First-principles data

With r2SCAN, we obtain for a (111) slab of CrVO4-type InPO4 (terminated by a half-occupied layer of In, with O beneath, from the bulk band edges) an E_vac − E_VBM of 8.39 eV.